Calculated properties

* Fe1 Mg1 Pd6 (space group P4/mmm), biaxial ε∥ = +1%, (001) plane: PBEsol density of states within about 0.2 eV of the Fermi level 0.897 states/eV per atom, spin polarisation near the Fermi level -7.63 %, largest spin moment on one atom 3.187 μB, magnetocrystalline anisotropy (positive for an easy axis) -0.013 meV/atom, magnetocrystalline anisotropy per volume (positive for an easy axis) -0.140 MJ/m³, orbital moment of the most magnetic element 0.058 μB
* Mg1 Sc4 Se8 Zn1 (space group F-43m): WC computed band gap 0.4 eV
* Ag12 In3 Sn1 (space group Im-3m): PET-OMAD-S (machine-learned potential) formation energy 0.0 eV per atom
* Bi2 Ca5 O1 Se1 (space group P4/mmm): AM05 volume 27 Å³ per atom